According to DFT (PBE), CoPdCu (P-3m1, No. 164) ((0001) biaxial strain, ε = +1.5%) has a magnetic moment of 0.64 Bohr magnetons per atom.

At the DFT (PBE) level, T′-phase praseodymium cuprate ((001) biaxial strain, ε = +2.4%) shows a magnetic moment of 0.50 Bohr magnetons per atom.

According to DFT (PBEsol), ilmenite-type manganese metastannate ((0001) biaxial strain, ε = -1.5%) has a magnetic moment of 0.00 Bohr magnetons per atom.

At the DFT-LDA level, MoReS4 (P-6m2, No. 187) shows a magnetic moment of 0.00 Bohr magnetons per atom.